Compound & Space group & Theory & Result \\
\hline
Cs3Lu2Cl9 & R-3c & HSE06 & calculated least direct gap 6.51 eV; calculated band gap with spin-orbit coupling 6.49 eV \\
Fr2KYbCl6 & Fm-3m & HSE06 & calculated least direct gap 3.90 eV \\